According to optB86b-vdW on r2SCAN geometries, diffusion of interstitial Cu in Ti₂CN (#141) (an ordered alloy) (remark: not checked against measurements) has a migration energy along [100] of 1.42 eV, a 3D migration barrier of 1.54 eV and a transition-state solution energy of Cu, highest saddle, vs. elemental bulk Cu of 8.06 eV.
According to ωB97M-V without VV10//ωB97X-D3(BJ), gaseous CdF (name: cadmium monofluoride) has a dipole moment of 3.75 D.
According to PBEsol on HSE06 geometries, substitutional C on the O site in alpha-quartz silicon dioxide (charge -1, spin 1/2, about C1 symmetry, nucleus: Si with 3 O at 1.65 to 1.66 Å and 1 C at 1.74 Å, 1.74 Å from the atom with the most spin) has a local spin population from Voronoi analysis of 0.043 electrons.
At the B2GP-PLYP-D3(BJ)//ωB97X-D3(BJ) level, the gas-phase dissociative electron attachment e⁻ + TaCl3(OMe) → TaCl2(OMe)⁻ + Cl (remark: not checked against measurements) shows a 0 K thermochemical limit for the reaction of 3.52 eV.
According to rev-vdW-DF2 + harmonic transition-state theory, H out-diffusion at the Mo(110) surface (the most weakly bound atom of an adsorbed layer of 14.3 H atoms/nm² (8 per cell), with the others left on the surface, from its most stable site 2.15 to 4.3 Å deep to that up to 2.15 Å deep, no tunneling) (remark: not checked against measurements) has a common logarithm of the first-order rate constant (s⁻¹) at 200 °C of 10.5, a common logarithm of the first-order rate constant (s⁻¹) at 300 °C of 11.0 and a common logarithm of the first-order rate constant (s⁻¹) at 400 °C of 11.4.
According to r2SCAN+rVV10, the reaction MoCl5 → MoCl4* + Cl* at a full inhibitor layer of trimethoxy(propyl)silane (bound by Si(nPr)(OMe)3 + H* → SiC5H13O2* + CH4O; 2.0 per nm²) on amorphous TiO2 with 4.1 OH per nm² (1.46 nm² cell) (remark: not checked against measurements; from a constrained structure, not a true saddle; one patch of a glass that a learned potential made; the true top may be higher) has an ETS − E(separated reactants) of -0.92 eV and an inhibitor-induced shift in transition-state energy (inhibited minus uninhibited surface, each at its best site) of 0.49 eV.
At the detailed balance with unit sticking on optB88-vdW//rev-vdW-DF2 level, CO adsorbed on Ni(111) (remark: the same calculation in rev-vdW-DF2 missed its lab check on binding energies) shows a desorption rate constant at 200 °C, log10(k/s⁻¹) of -3.9, a desorption rate constant at 300 °C, log10(k/s⁻¹) of -0.4 and a desorption rate constant at 400 °C, log10(k/s⁻¹) of 2.0.
According to LC-ωPBE-D3(BJ)/SMD//B3LYP-D4, the oxidation of the Si–Ge bond in SiH₂(GeH₃)-GeH₃ (a cluster model of SiGe) by aqueous H₂O₂ in the presence of NH₃ (3 further explicit waters, etchant at 1 mol/L, its parts already together, multistep oxidation) (remark: this method missed its lab check) has a ΔG(separated reactants → reactant complex) at 25 °C of 26.3 kJ mol⁻¹, a Gibbs free energy change at 25 °C from the separated reactants to transition state 1 (Si-O bond-forming step) of 62.6 kJ mol⁻¹, a Gibbs energy of the addition intermediate at 25 °C measured from the isolated reactants of 60.4 kJ mol⁻¹, a Gibbs energy of the second transition state relative to the separated reactants (Ge-O forms, Si-Ge breaks, O-O breaks and 2 H transfers, 25 °C) of 114.0 kJ/mol and a relative Gibbs energy of the post-reaction complex (25 °C, separated reactants as zero) of -386.1 kJ mol⁻¹.